According to r2SCAN meta-GGA, Fe2Th (space group P63/mmc) has a density ρ of 10.76 g/cm3, an energy relative to competing phases of 82 meV atom⁻¹, an energy of cohesion of 5.01 eV per atom and a density of states at the Fermi energy of 1.02 per eV per atom.